First-principles data

EAM (force field) run on FePt6Pd (P4/mmm, No. 123) finished: G_VRH = 70.44 GPa, VRH-averaged elastic modulus E = 195.0 GPa, elastic modulus C11 = 352.3 GPa, elastic modulus C12 = 252.8 GPa, elastic modulus C13 = 246.4 GPa, elastic modulus C33 = 327.8 GPa